Crystal	Case	Functional	Remark	Spin density integrated over the atom's Voronoi cell [electrons]
Si	In_Si-Vac_Si, charge 0, spin 1/2, about C2h symmetry, nucleus: Si with 3 Si at 2.35 to 2.38 Å and 1 In at 2.86 Å, with the most spin, mean of 2 alike	r²SCAN on HSE06 geometries	sensitive to the k-mesh	0.187